{"formula": "cubic gallium arsenide", "case": "arsenic-carbon pair (AsGa–CAs), charge +1, atom: As with 1 C at 2.01 Å and 3 As at 2.53 Å, part of the defect", "xc": "r2SCAN ΔSCF", "remark": "such values missed their lab check; one k-point can split like atoms by about 0.3 eV", "initial-state term of ΔE_B(As 3d) (defective minus perfect crystal) [eV]": 2.45}